wurtzite GaN (space group P63mc), interstitial Ta, net spin 1 μB at charge +2 and 0 μB at charge +1, in a metastable form at charge +1 / HISS (remark: the same atoms are lower as another defect; a lower electronic state was found; such barriers missed their lab check, and real ones can be far lower) / Marcus barrier for electron capture in charge state +2 0.04 eV
diamond cubic Si, platinum–fluorine complex (Pt<sub>Si</sub>–F<sub>i</sub>), spin magnetic moments of 1 and 0 μB in charge states 0 and -1, respectively, metastable in charge state 0 / DFT-r2SCAN (remark: such barriers missed their lab check, and real ones can be far lower) / Marcus barrier for electron capture in charge state 0 0.25 eV / nonradiative hole capture barrier in the Marcus approximation, charge state -1 before capture 0.14 eV
4H-CSi (space group P6<sub>3</sub>mc, hexagonal), phosphorus–titanium complex (P<sub>C</sub>–Ti<sub>Si</sub>), on the quasi-cubic site of C and the quasi-cubic site of Si, net spin 0 μB at charge +1 and 1 μB at charge 0 / DFT-r2SCAN (remark: such barriers missed their lab check, and real ones can be far lower) / Marcus barrier for electron capture in charge state +1 0.05 eV / nonradiative hole capture barrier in the Marcus approximation, charge state 0 before capture 2.28 eV
wurtzite AlN, technetium dopant on an aluminum site (Tc<sub>Al</sub>), spin magnetic moments of 0 and 1 μB in charge states 0 and -1, respectively, metastable in charge state -1 / DD-r2SCAN (remark: a lower electronic state was found; such barriers missed their lab check, and real ones can be far lower) / Marcus barrier for electron capture in charge state 0 0.37 eV
alpha-quartz O<sub>2</sub>Si, germanium–vacancy complex (Ge<sub>Si</sub>–V<sub>O</sub>), spin magnetic moments of 1 and 0 μB in charge states +1 and 0, respectively, metastable in charge state +1 / DD-r2SCAN (remark: one charge is never the lowest (negative U); other motions may carry the capture; one vibration describes it poorly; such barriers missed their lab check, and real ones can be far lower) / Marcus barrier for electron capture in charge state +1 1.34 eV
baddeleyite-type HfO<sub>2</sub>, titanium–nitrogen complex (Ti<sub>Hf</sub>–N<sub>i</sub>), spin magnetic moments of 0 and 1 μB in charge states +3 and +2, respectively, metastable in charge state +2 / DFT-r2SCAN (remark: it has rearranged away from the named sites; such barriers missed their lab check, and real ones can be far lower) / Marcus barrier for electron capture in charge state +3 0.22 eV
beta-Ga<sub>2</sub>O<sub>3</sub> (space group C2/m, monoclinic), molybdenum dopant on a gallium site (Mo<sub>Ga</sub>), at the Ga site with 6 O neighbors (average distance 2.00 Å), spin moment 2 μB in the +1 charge state and 3 μB in the 0 charge state / HISS (remark: the host also self-traps holes; such barriers missed their lab check, and real ones can be far lower) / nonradiative hole capture barrier in the Marcus approximation, charge state 0 before capture 1.45 eV
monoclinic ZrO2 (space group P21/c), Pt on Zr's site, net spin 1 μB at charge -3 and 0 μB at charge -4, in a metastable form at charge -4 / DD-r2SCAN (remark: one charge is never the lowest (negative U); it has rearranged away from the named sites; a lower electronic state was found; the host also self-traps holes; such barriers missed their lab check, and real ones can be far lower) / nonradiative hole capture barrier in the Marcus approximation, charge state -4 before capture 1.93 eV
ordered Hf<sub>0.5</sub>Zr<sub>0.5</sub>O<sub>2</sub> (space group Pc, monoclinic), chromium dopant on a hafnium site (Cr<sub>Hf</sub>), spin magnetic moments of 1 and 2 μB in charge states +1 and 0, respectively / DFT-r2SCAN (remark: from an extrapolated curve; such barriers missed their lab check, and real ones can be far lower) / Marcus barrier for electron capture in charge state +1 1.69 eV
rutile SnO2 (space group P42/mnm), C on O's site, net spin 1 μB at charge +3 and 0 μB at charge +2 / HISS (remark: it has rearranged away from the named sites; the same atoms are lower as another defect; a lower electronic state was found; the carrier changes its orbital on the way; one vibration describes it poorly; such barriers missed their lab check, and real ones can be far lower) / Marcus barrier for electron capture in charge state +3 0.06 eV / classical barrier for hole capture at charge state +2 (configuration-coordinate diagram) 0.02 eV / nonradiative hole capture barrier in the Marcus approximation, charge state +2 before capture 0.02 eV
bixbyite In<sub>2</sub>O<sub>3</sub> (space group Ia-3, cubic), nitrogen–vacancy complex (N<sub>O</sub>–V<sub>In</sub>), at the In site with 6 O neighbors (average distance 2.19 Å), spin moment 0 μB in the +2 charge state and 1 μB in the +1 charge state / DFT-HSE06 (remark: it has rearranged away from the named sites; one charge is never the lowest (negative U); the host also self-traps holes; from an extrapolated curve; such barriers missed their lab check, and real ones can be far lower) / nonradiative hole capture barrier in the Marcus approximation, charge state +1 before capture 0.14 eV
zinc-blende CdTe (space group F-43m), Pd on Cd's site, net spin 2 μB at charge 0 and 1 μB at charge -1 / DD-r2SCAN (remark: the carrier changes its orbital on the way; such barriers missed their lab check, and real ones can be far lower) / Marcus barrier for electron capture in charge state 0 0.58 eV / nonradiative hole capture barrier in the Marcus approximation, charge state -1 before capture 0.65 eV
cubic O<sub>3</sub>Y<sub>2</sub> (space group Ia-3, cubic), silicon dopant on an yttrium site (Si<sub>Y</sub>), at the Y site with 6 O neighbors (average distance 2.28 Å), spin moment 0 μB in the +1 charge state and 1 μB in the 0 charge state / DD-r2SCAN (remark: one charge is never the lowest (negative U); the carrier changes its orbital on the way; such barriers missed their lab check, and real ones can be far lower) / Marcus barrier for electron capture in charge state +1 0.00 eV
Si2N2O (space group Cmc21), P on Si's site, net spin 0 μB at charge -1 and 1 μB at charge -2 / HISS (remark: it has rearranged away from the named sites; one charge is never the lowest (negative U); other motions may carry the capture; one vibration describes it poorly; the carrier changes its orbital on the way; from an extrapolated curve; such barriers missed their lab check, and real ones can be far lower) / nonradiative hole capture barrier in the Marcus approximation, charge state -2 before capture 1.78 eV